Computed values

When HgInAsSe (space group R3m) is calculated with r2SCAN+rVV10, the elongation of the equilibrium shape is 1.09, the flatness of the equilibrium shape is 1, the share of the equilibrium shape on its main form of face is 52 %, the mean surface energy of the equilibrium shape is 0.499 J/m², the formation energy of a 5 nm particle is -0.202 eV per atom and the sphericity of the equilibrium shape is 0.91.
We ran r2SCAN+rVV10 on GdTe3 (space group Cmcm) and found that its elongation of the equilibrium shape is 1.05, its flatness of the equilibrium shape is 2.87, its share of the equilibrium shape on its main form of face is 54 %, its mean surface energy of the equilibrium shape is 0.36 J/m², its formation energy of a 5 nm particle is -0.986 eV per atom and its sphericity of the equilibrium shape is 0.77.
When Ba2(O2)F2 (space group C2/m) is calculated with r2SCAN+rVV10, the elongation of the equilibrium shape is 1.055, the flatness of the equilibrium shape is 1.14, the share of the equilibrium shape on its main form of face is 49 %, the mean surface energy of the equilibrium shape is 0.50 J/m², the formation energy of a 5 nm particle is -3.098 eV per atom and the sphericity of the equilibrium shape is 0.84.
When ScRh2F9 (space group P321) is calculated with DFT-r2SCAN, the elongation of the equilibrium shape is 1.2, the flatness of the equilibrium shape is 1, the mean surface energy of the equilibrium shape is 0.82 J/m², the formation energy of a 5 nm particle is -2.490 eV per atom and the share of the equilibrium shape on {0001} is 0.0 %.
When Sc3Co2Si3 (space group Cmcm) is calculated with DFT-r2SCAN, the elongation of the equilibrium shape is 1.17, the flatness of the equilibrium shape is 1.173, the share of the equilibrium shape on its main form of face is 21 %, the mean surface energy of the equilibrium shape is 1.72 J/m², the formation energy of a 5 nm particle is -0.588 eV per atom and the sphericity of the equilibrium shape is 0.94.
When Hf4CN (space group I41md) is calculated with DFT-r2SCAN, the elongation of the equilibrium shape is 1.01, the flatness of the equilibrium shape is 1, the share of the equilibrium shape on its main form of face is 53 %, the mean surface energy of the equilibrium shape is 2.324 J/m², the formation energy of a 5 nm particle is -0.750 eV per atom and the sphericity of the equilibrium shape is 0.94.
When Zr2N (space group Pmmn) is calculated with DFT-r2SCAN, the elongation of the equilibrium shape is 1.01, the flatness of the equilibrium shape is 1.06, the share of the equilibrium shape on its main form of face is 52 %, the mean surface energy of the equilibrium shape is 1.656 J/m², the formation energy of a 5 nm particle is -1.066 eV per atom and the sphericity of the equilibrium shape is 0.87.
We ran r2SCAN+rVV10 on AgHg2InSe4 (space group Cm) and found that its elongation of the equilibrium shape is 1.35, its flatness of the equilibrium shape is 1.04, its share of the equilibrium shape on its main form of face is 22 %, its mean surface energy of the equilibrium shape is 0.357 J/m², its formation energy of a 5 nm particle is -0.266 eV per atom and its sphericity of the equilibrium shape is 0.94.
When Zr3Te (space group I-4) is calculated with r2SCAN+rVV10, the elongation of the equilibrium shape is 1, the flatness of the equilibrium shape is 1.11, the share of the equilibrium shape on its main form of face is 27 %, the mean surface energy of the equilibrium shape is 1.58 J/m², the formation energy of a 5 nm particle is -0.323 eV per atom and the sphericity of the equilibrium shape is 0.97.
When HfZrO4 (space group P-1) is calculated with DFT-r2SCAN, the elongation of the equilibrium shape is 1.06, the flatness of the equilibrium shape is 1.12, the share of the equilibrium shape on its main form of face is 26 %, the mean surface energy of the equilibrium shape is 1.332 J/m², the formation energy of a 5 nm particle is -3.640 eV per atom and the sphericity of the equilibrium shape is 0.88.
When Sc3As2Se (space group Immm) is calculated with DFT-r2SCAN, the elongation of the equilibrium shape is 1, the flatness of the equilibrium shape is 1.02, the mean surface energy of the equilibrium shape is 0.679 J/m², the formation energy of a 5 nm particle is -1.596 eV per atom and the sphericity of the equilibrium shape is 0.81.
We ran DFT-r2SCAN on LaRu2Ge2 (space group I4/mmm) and found that its elongation of the equilibrium shape is 1, its flatness of the equilibrium shape is 1.57, its share of the equilibrium shape on its main form of face is 34.8 %, its mean surface energy of the equilibrium shape is 1.55 J/m², its formation energy of a 5 nm particle is -0.503 eV per atom and its sphericity of the equilibrium shape is 0.93.
Experimentally, Ag (Fm-3m) has a mean surface energy of 1.14 J/m² (crystal-vapour). We ran r2SCAN+rVV10 on 4H-Ag (space group P6_3/mmc) and found that its elongation of the equilibrium shape is 1, its flatness of the equilibrium shape is 1, its share of the equilibrium shape on its main form of face is 42 %, its mean surface energy of the equilibrium shape is 1.251 J/m², its formation energy of a 5 nm particle is 0.170 eV per atom and its sphericity of the equilibrium shape is 0.95.
We ran r2SCAN+rVV10 on Zn2GeSiAs4 (space group I-4) and found that its elongation of the equilibrium shape is 1.02, its flatness of the equilibrium shape is 1, its share of the equilibrium shape on its main form of face is 38 %, its mean surface energy of the equilibrium shape is 0.93 J/m², its formation energy of a 5 nm particle is -0.082 eV per atom and its sphericity of the equilibrium shape is 0.95.
When ScNbSi (space group P4/nmm) is calculated with DFT-r2SCAN, the elongation of the equilibrium shape is 1, the flatness of the equilibrium shape is 1.49, the share of the equilibrium shape on its main form of face is 34 %, the mean surface energy of the equilibrium shape is 1.656 J/m², the formation energy of a 5 nm particle is -0.437 eV per atom and the sphericity of the equilibrium shape is 0.90.
We ran r2SCAN+rVV10 on La4RuAg (space group F-43m) and found that its elongation of the equilibrium shape is 1, its flatness of the equilibrium shape is 1, its mean surface energy of the equilibrium shape is 1.00 J/m², its formation energy of a 5 nm particle is -0.026 eV per atom, its sphericity of the equilibrium shape is 0.98 and its share of the equilibrium shape on {100} is 7.3 %.
When Cu2Sn (space group P4/nmm) is calculated with r2SCAN+rVV10 (remark: with most of the surface rearranged), the elongation of the equilibrium shape is 1, the flatness of the equilibrium shape is 1.22, the share of the equilibrium shape on its main form of face is 33 %, the mean surface energy of the equilibrium shape is 1.189 J/m², the formation energy of a 5 nm particle is 0.161 eV per atom and the sphericity of the equilibrium shape is 0.96.
We ran DFT-r2SCAN on NiPt(CN)6 (space group Fm-3m) and found that its elongation of the equilibrium shape is 1, its flatness of the equilibrium shape is 1, its mean surface energy of the equilibrium shape is 0.282 J/m² and its formation energy of a 5 nm particle is 0.376 eV per atom.
When La2NiP (space group Cmcm) is calculated with r2SCAN+rVV10, the elongation of the equilibrium shape is 1.02, the flatness of the equilibrium shape is 1.162, the share of the equilibrium shape on its main form of face is 59 %, the mean surface energy of the equilibrium shape is 0.89 J/m² and the formation energy of a 5 nm particle is -0.788 eV per atom.
We ran r2SCAN+rVV10 on Cu3AsTe4 (space group I-42m) and found that its elongation of the equilibrium shape is 1.02, its flatness of the equilibrium shape is 1, its share of the equilibrium shape on its main form of face is 45 %, its mean surface energy of the equilibrium shape is 0.45 J/m², its formation energy of a 5 nm particle is 0.051 eV per atom and its sphericity of the equilibrium shape is 0.95.
When Pd2HfIn (space group Fm-3m) is calculated with r2SCAN+rVV10, the elongation of the equilibrium shape is 1, the flatness of the equilibrium shape is 1, the mean surface energy of the equilibrium shape is 1.816 J/m², the formation energy of a 5 nm particle is -0.499 eV per atom and the sphericity of the equilibrium shape is 0.95.
When Ca6HfS8 (space group Fm-3m) is calculated with DFT-r2SCAN, the elongation of the equilibrium shape is 1, the flatness of the equilibrium shape is 1, the share of the equilibrium shape on its main form of face is 100 %, the mean surface energy of the equilibrium shape is 0.517 J/m², the formation energy of a 5 nm particle is -2.228 eV per atom and the sphericity of the equilibrium shape is 0.81.
We ran DFT-r2SCAN on TbCoSi (space group P4/nmm) and found that its elongation of the equilibrium shape is 1, its flatness of the equilibrium shape is 2.107, its share of the equilibrium shape on its main form of face is 49 %, its mean surface energy of the equilibrium shape is 1.19 J/m², its formation energy of a 5 nm particle is -0.535 eV per atom and its sphericity of the equilibrium shape is 0.83.
When V4MoMn (space group P4/mmm) is calculated with r2SCAN+rVV10, the elongation of the equilibrium shape is 1.02, the flatness of the equilibrium shape is 1, the mean surface energy of the equilibrium shape is 2.924 J/m² and the formation energy of a 5 nm particle is 0.196 eV per atom.
When Ta6S (space group P-1) is calculated with r2SCAN+rVV10, the elongation of the equilibrium shape is 1.07, the flatness of the equilibrium shape is 1.092, the share of the equilibrium shape on its main form of face is 20 %, the mean surface energy of the equilibrium shape is 2.57 J/m², the formation energy of a 5 nm particle is 0.019 eV per atom and the sphericity of the equilibrium shape is 0.95.
We ran DFT-r2SCAN on C6N16 (space group P6_3/m) and found that its elongation of the equilibrium shape is 1 and its flatness of the equilibrium shape is 1.69.
When Zr6N5 (space group C2/m) is calculated with DFT-r2SCAN, the elongation of the equilibrium shape is 1.02, the flatness of the equilibrium shape is 1, the share of the equilibrium shape on its main form of face is 66.5 %, the mean surface energy of the equilibrium shape is 1.58 J/m², the formation energy of a 5 nm particle is -1.604 eV per atom and the sphericity of the equilibrium shape is 0.81.
When Hf3B4 (space group Immm) is calculated with r2SCAN+rVV10, the elongation of the equilibrium shape is 1.01, the flatness of the equilibrium shape is 1.275, the share of the equilibrium shape on its main form of face is 43 %, the mean surface energy of the equilibrium shape is 2.98 J/m², the formation energy of a 5 nm particle is -0.653 eV per atom and the sphericity of the equilibrium shape is 0.92.
When WRu3Si2 (space group P4/mmm) is calculated with DFT-r2SCAN, the elongation of the equilibrium shape is 1, the flatness of the equilibrium shape is 1.05, the mean surface energy of the equilibrium shape is 2.402 J/m², the formation energy of a 5 nm particle is -0.219 eV per atom and the sphericity of the equilibrium shape is 0.94.
When LiCa3Sn3 (space group C2/m) is calculated with r2SCAN+rVV10, the elongation of the equilibrium shape is 1.06, the flatness of the equilibrium shape is 1.102, the share of the equilibrium shape on its main form of face is 16 %, the mean surface energy of the equilibrium shape is 0.80 J/m², the formation energy of a 5 nm particle is -0.544 eV per atom and the sphericity of the equilibrium shape is 0.94.
When kesterite Cu2ZnSnSe4 (space group I-4) is calculated with r2SCAN+rVV10, the elongation of the equilibrium shape is 1.13, the flatness of the equilibrium shape is 1, the share of the equilibrium shape on its main form of face is 39 %, the mean surface energy of the equilibrium shape is 0.59 J/m², the formation energy of a 5 nm particle is -0.355 eV per atom and the sphericity of the equilibrium shape is 0.95.
We ran DFT-r2SCAN on Fe5Co (space group Cmmm) and found that its elongation of the equilibrium shape is 1.02, its flatness of the equilibrium shape is 1.01, its mean surface energy of the equilibrium shape is 2.668 J/m², its formation energy of a 5 nm particle is 0.151 eV per atom and its sphericity of the equilibrium shape is 0.98.